First-principles data

RPBE gives Ti substituting for Sc at the coincidence interface of Al3Sc(111) with O-terminated α-quartz SiO2(0001) (one solute atom per 0.87 nm², matched at 3:4 surface cells, rotated by 30°, SiO2 strained by 1.7% and 1.7%) (remark: the same calculation in r2SCAN missed its lab check; an idealized interface, with no sites tried inside the SiO2; the partner has distorted; a lower structure may exist; the conductor would break within itself first; the fracture surfaces are metastable; the bare oxygen-rich face may have a lower form) a Rice-Wang change in cleavage work per impurity atom (negative when embrittling), impurity left on the Al3Sc side of the cleaved interface of 0.16 eV.

r2SCAN meta-GGA predicts that substitutional Ta on the Cu sublattice at the (211) twin boundary in θ-CuAl2 (solute concentration at the boundary of 1 atom/0.74 nm²) (remark: not checked against measurements; a lower, rearranged form isn't counted; may depend strongly on the coverage) has a Rice-Wang embrittlement energy per solute atom, signed negative for embrittlers and positive for cohesion enhancers, solute at its lowest-energy site on either fracture surface of -0.30 eV, a ΔW_sep per unit area with the solute on its preferred fracture surface, at the most stable site of -0.07 J/m^2 and a fracture-surface segregation energy, lowest over the sites of both surfaces, relative to substitutional solute in bulk CuAl2 (negative = attractive) of -1.19 eV.

r2SCAN meta-GGA gives V at the Σ3 (112)[1-10] symmetric tilt grain boundary in fcc Cu (one solute atom per 0.63 nm²) (remark: only its sign was checked against measurements) an effect of solute on work of separation, per solute atom, Rice-Wang (positive = cohesion-enhancing, negative = embrittling), without solute rearrangement to other surface sites of 0.24 eV and a change in work of separation per area, solute retained at the site exposed by cleavage of 0.06 J/m^2.

RPBE gives silver at the (20-21)[1-210] symmetric tilt grain boundary in hcp ruthenium (solute concentration at the boundary of 1 atom/0.72 nm²) (remark: only its sign in r2SCAN was checked against measurements) an effect of solute on work of separation, per solute atom, Rice-Wang (positive = cohesion-enhancing, negative = embrittling), without solute rearrangement to other surface sites of -1.09 eV.

RPBE predicts that bcc Mo Σ5 (001) twist grain boundary containing Ca (solute concentration at the boundary of 1 atom/0.99 nm²) (remark: only its sign in r2SCAN was checked against measurements) has a Rice-Wang embrittlement energy per solute atom, signed negative for embrittlers and positive for cohesion enhancers, solute at its lowest-energy site on either fracture surface of -3.36 eV.

r2SCAN meta-GGA predicts that In solute at the Ru(0001)∥bcc-Ta(110) CSL interface (1 solute per 0.76 nm², 6:5 surface unit cell match, twist angle 19.5°, Ta strain 0.2% and -1.8%) (remark: this method missed its lab check; an idealized interface, with no sites tried inside the Ta; the conductor would break within itself first) has a Rice-Wang embrittlement energy per solute atom, signed negative for embrittlers and positive for cohesion enhancers, solute ending up on the Ru fracture surface of -2.04 eV and a change in ideal work of separation per area, solute remaining on the Ru surface of -0.43 J/m^2.

RPBE predicts that Al at the Σ11 (113)[1-10] symmetric tilt grain boundary in fcc Au (one solute atom per 0.71 nm²) (remark: only its sign in r2SCAN was checked against measurements; a lower, rearranged form isn't counted) has an effect of solute on work of separation, per solute atom, Rice-Wang (positive = cohesion-enhancing, negative = embrittling), without solute rearrangement to other surface sites of 0.65 eV.

RPBE gives Sn on the Ni site at the (011) twin boundary in MnP-type NiSi (solute concentration at the boundary of 1 atom/0.66 nm²) (remark: not checked against measurements) an effect of solute on work of separation, per solute atom, Rice-Wang (positive = cohesion-enhancing, negative = embrittling), without solute rearrangement to other surface sites of -2.60 eV.

r2SCAN meta-GGA gives N at the Cu(111)/Al-terminated wurtzite AlN(0001) coincidence interface (one solute atom per 0.72 nm², with AlN strained -2.2% and -2.2% to fit a 13:9 surface-cell match at 13.9° rotation) (remark: this method missed its lab check; an idealized interface, with no sites tried inside the AlN; the conductor would break within itself first; includes a transfer of charge that parted faces wouldn't have) a Rice-Wang change in cleavage work per impurity atom (negative when embrittling), impurity left on the AlN side of the cleaved interface of -2.10 eV and a solute-induced change in the work of separation per unit area, with the solute left on the AlN fracture surface of -0.47 J/m^2.

r2SCAN meta-GGA gives B substituting for Si at the coincidence interface of tetragonal MoSi2(110) with β-Si3N4(0001) (one solute atom per 0.53 nm², matched at 3:1 surface cells, rotated by 29.9°, Si3N4 strained by 3.1% and 2.8%) (remark: this method missed its lab check; an idealized interface, with no sites tried inside the Si3N4; the fracture surfaces are metastable; holds only for this coverage, as the guest rebuilds the face; includes a transfer of charge that parted faces wouldn't have) a Rice-Wang change in cleavage work per impurity atom (negative when embrittling), impurity left on the Si3N4 side of the cleaved interface of -0.92 eV and a solute-induced change in the work of separation per unit area, with the solute left on the Si3N4 fracture surface of -0.28 J/m^2.

r2SCAN meta-GGA gives Hf at the coincidence interface of Mo(110) with bcc Ta(110) (one solute atom per 0.63 nm², matched at 9:8 surface cells, rotated by 19.5°, Ta strained by 1.1% and 1.1%) (remark: this method missed its lab check; an idealized interface, with no sites tried inside the Ta; an atom of the conductor has entered the other material) a Rice-Wang embrittlement energy per solute atom, signed negative for embrittlers and positive for cohesion enhancers, solute ending up on the Mo fracture surface of -0.87 eV and a change in ideal work of separation per area, solute remaining on the Mo surface of -0.22 J/m^2.

DFT (PBEsol) gives interstitial F at the coincidence interface of Al-terminated θ-CuAl2(001) with Ti(0001) (1 solute per 1.08 nm², 3:15 surface unit cell match, twist angle 15°, Ti strain 0.1% and -3.6%) (remark: the same calculation in r2SCAN missed its lab check; an idealized interface, with no sites tried inside the Ti; the partner has distorted; may depend strongly on the coverage; the interface was relaxed in a higher electronic state; the conductor would break within itself first; the fracture surfaces are metastable) a Rice-Wang embrittlement energy per solute atom, signed negative for embrittlers and positive for cohesion enhancers, solute ending up on the Ti fracture surface of -1.81 eV.